First-principles data

When a substitutional cerium impurity at the calcium site in titanite-type CaAlSiO4F (in the growth that favours it most) is calculated with r2SCAN with HSE06 band edges, the defect formation energy of the +2 charge state for EF at the valence band edge is -5.71 eV, the defect formation energy of the +1 charge state for EF at the valence band edge is -3.78 eV, the defect formation energy of the 0 charge state for EF at the valence band edge is 2.78 eV, the defect formation energy of the -1 charge state for EF at the valence band edge is 9.76 eV, the defect formation energy of the -2 charge state for EF at the valence band edge is 16.93 eV and the defect formation energy of the -3 charge state for EF at the valence band edge is 24.12 eV.

We ran r2SCAN with HSE06 band edges on a substitutional tantalum impurity at the tungsten site in cubic N2 W1 (Fd-3m) and found that its number of unpaired electrons (q = 0) is 1 and its number of unpaired electrons (q = -1) is 0.00.

We ran r2SCAN meta-GGA on WN (Cm) and found that its formation energy is -0.45 eV atom⁻¹. Experimentally, WN (δ, WC-type, P-6m2) has a formation enthalpy of -24.5 kJ/mol (298 K).

When the dilute limit of Hf doping in D8m W5Si3 is calculated with r2SCAN meta-GGA (remark: it replaces W; with a chemical potential of 0.0 eV for the replaced atom), the heat of solution ΔH_sol from the pure element is -1.22 eV.

We ran HSE06 hybrid DFT on tetragonal Br1 Ca1 H1 (P4/nmm) and found that its computed 1L band gap is 5.40 eV.

We ran r2SCAN with HSE06 band edges on a substitutional fluorine impurity at the oxygen site in monoclinic Mo1 O6 Sr3 (P21/c) (site 4e at 0.4 0.24 0.06) (remark: further charges may be stable) and found that its (+1/0) level relative to the valence band maximum is 2.93 eV and its (+1/0) level's depth below the conduction band minimum is 0.77 eV.

When the (10-11) surface of Sc4PtZn2Ga (R-3m) (ending in half a plane of Ga over Sc) is calculated with r2SCAN meta-GGA, the outward displacement of the outermost Ga atoms relative to the slab centre is -0.23 angstrom.

We ran r2SCAN+rVV10 on the monoclinic C6H4Cl3CsN2O3(001) surface (P21/m) (Cl (out of HCl) termination above Cl, C, C, H (out of HCl) and N) and found that its outward displacement of the outermost Cl atoms relative to the slab centre is -0.01 angstrom.

When the rhombohedral C3 Ga2 V5(01-12) surface (R-3m) (Ga termination above V, V, C and VC) is calculated with r2SCAN meta-GGA, the work function Φ is 4.27 eV.

When the monoclinic Ni1 Rh2 Se4(001) surface (C2/m) (half a plane of Se termination above half a plane of Ni, half a plane of Se and Rh) is calculated with r2SCAN meta-GGA, the isotropic surface stress f (tensile positive) is 1.3 N/m.

When the B2 AgF(111) surface (half a plane of Ag termination above F) is calculated with r2SCAN meta-GGA, the outward displacement of the outermost Ag atoms relative to the slab centre is -0.25 angstrom.

When P on Si's site in HfSiO4 (I41/amd) is calculated with r2SCAN meta-GGA (remark: some electrons of P_Si(-3) may be the host's own; some electrons of P_Si(-5) may be the host's own; P_Si(-5) may not be converged), the (-3/-5) level relative to the valence band maximum is 5.98 eV.

We ran r2SCAN meta-GGA on the complex formed by a substitutional arsenic impurity at the silicon site and the silicon vacancy in alpha-quartz SiO2 (remark: As_Si–v_Si(-3) may not be converged; As_Si–v_Si(-5) can rearrange into a lower defect; the host may rearrange around As_Si–v_Si(-5); As_Si–v_Si(-5) may not be converged) and found that its (-3/-5) level relative to the valence band maximum is 6.02 eV.

When a random mixed crystal of V0.75Cr2.25Ge (Pm-3n) is calculated with r2SCAN meta-GGA, the average magnitude of the local Cr spin moment (atomic spheres) is 1.78 μ_B and the average magnitude of the local V spin moment (atomic spheres) is 0.74 μ_B.

We ran r2SCAN meta-GGA on the orthorhombic Nb1 Re1 Si1(110) surface (Ima2) (Re termination above Nb and ReSi) and found that its work function Φ is 4.22 eV.

When the hexagonal Ag3 F4(10-10) surface (P63/m) (Ag termination above F) is calculated with r2SCAN meta-GGA, the outward displacement of the outermost Ag atoms relative to the slab centre is -0.04 angstrom.

When the dilute limit of Ru doping in hexagonal MoP is calculated with r2SCAN meta-GGA (remark: it replaces Mo), the solution energy at the solubility limit is 0.67 eV and the ΔV is -1.4 Å³ per solute atom.

When a substitutional fluorine impurity at the selenium site in orthorhombic Ca1 Cu1 Se2 Te1 Y1 (Cmcm) is calculated with r2SCAN+rVV10 with HSE06 band edges, the (+1/0) level relative to the valence band maximum is 1.42 eV and the (+1/0) level's depth below the conduction band minimum is 0.05 eV.

We ran r2SCAN meta-GGA on tetragonal Al2 Mo5 W1 (P-4m2) and found that its average volume per atom is 15.2 Å^3/atom.

We ran r2SCAN meta-GGA on the tetragonal Al8 Er1 Mn4(110) surface (I4/mmm) (half a plane of Mn termination above 2 Al) and found that its outward displacement of the outermost Mn atoms relative to the slab centre is 0.11 angstrom.

When the tetragonal Bi1 Ga1 Pt2 Ti2(101) surface (I-42d) (Pt termination above TiBi, from the bulk band edges) is calculated with r2SCAN meta-GGA, the E_vac − E_CBM is 3.63 eV.

When antisite lanthanum on the zirconium sublattice in triclinic La4 O12 Zr3 (P1) (site 1a at 0.84 0.7 0.46, in the growth that favours it most) is calculated with r2SCAN with HSE06 band edges (remark: further charges may be stable), the energy of defect formation with the Fermi level at the gap centre is -1.10 eV.

We ran HSE06 hybrid DFT on a random mixed crystal of Nb0.5V1.5O5 (C2/c) and found that its computed energy gap is 2.94 eV.

We ran HSE06 hybrid DFT on a random mixed crystal of CuB0.125Ga0.875Se2 (I-42d) and found that its computed energy gap is 1.48 eV.

When the monoclinic O7 Pb1 Ti3(101) surface (P21/m) (O termination above Ti, from the bulk band edges) is calculated with r2SCAN meta-GGA, the E_vac − E_CBM is 3.98 eV.

When a random mixed crystal of Al0.746Co0.254 (Fm-3m) is calculated with r2SCAN meta-GGA (remark: The cell didn't keep the structure that is given, since its atoms moved up to 2.0 Å from their sites and it was strained by 9%, so its values are those of a distorted form), the average volume per atom is 14.4 Å^3/atom.

We ran r2SCAN with HSE06 band edges on C on O's site in Sm(SeO3)Cl (Pnma) (site 4c at 0.25 0.25 0.81) (remark: further charges may be stable) and found that its ZPL (h⁺ capture at q = 0) is 3.06 eV, its reorganization energy for hole capture by the q = 0 defect is 0.94 eV, its average phonon energy for hole capture in charge state 0 is 46 meV, its Huang–Rhys factor S (lower bound, hole capture, q = 0) is 20.5, its classical barrier for nonradiative hole capture in charge state 0 is 1.19 eV and its PL band maximum ħω_max for radiative capture of a VBM hole in charge state 0 is 2.12 eV.

When the monoclinic In1 O7 P2 Rb1(100) surface (P21/c) (O termination above O and PO, from the bulk band edges) is calculated with HSE06 hybrid DFT, the valence band maximum below the vacuum level is 8.69 eV.

We ran r2SCAN meta-GGA on the tetragonal N2 Sc1 Zr1(110) surface (P4/mmm) (N2 Sc1 Zr1 termination above N2 Sc1 Zr1) and found that its isotropic surface stress f (tensile positive) is 3.1 N/m.

When the (10-11) surface of Cr2GeC MAX phase (P63/mmc) (ending in Ge over Cr and C) is calculated with r2SCAN meta-GGA, the work function Φ is 4.36 eV.

We ran HSE06 hybrid DFT on the monoclinic As6 Ba1 Pt4(001) surface (C2/c) (half a plane of BaPt2 termination above As, from the bulk band edges) and found that its E_vac − E_CBM is 3.38 eV.

When the tetragonal Nd1 P2 Ru2(001) surface (I4/mmm) (P termination above 2 Ru) is calculated with r2SCAN meta-GGA, the work function Φ is 5.00 eV.